Simulation summary

Nd-Zn-Al compound NdZnAl in No. 189 / BEEF-vdW (remark: doubtful: it includes the strain energy of another functional's geometry) / formation energy -0.3 eV per atom
Ca4HgSe5 in R-3m / MACE-MPA-0 (machine-learned potential) / formation energy -1.6 eV per atom
Pt-Rh-Ni-Al compound Pt4Rh2NiAl7 in No. 12 / r²SCAN+rVV10 (remark: doubtful: it includes the strain energy of another functional's geometry) / formation energy -1.0 eV per atom
LiSbS2 in No. 62 / MACE-MPA-0+D3(BJ) (machine-learned potential) / formation energy -0.8 eV per atom
LaFeIrSi2 in I-4m2 / PBEsol / formation energy -0.9 eV per atom
AlTi2C in Cmmm / r2SCAN / formation energy -0.3 eV per atom
schneiderhöhnite (Fe4As5O13) / mBEEF (remark: not the ground state; doubtful: it includes the strain energy of another functional's geometry) / formation energy -1.5 eV per atom
Mg2ZrSiO6 in R3 / TPSS / formation energy -2.9 eV per atom